According to r2SCAN+rVV10, monoclinic Al2O3(100) grown on BaSrTi2O6(110) [perovskite (100)] has a work of separation of 1.90 J/m², a shortest distance across of 1.97 Å and an interface dipole of 0.65 eV. At the r2SCAN level, the MoIr/c-BN(110) interface shows an interface energy of 4.02 J/m².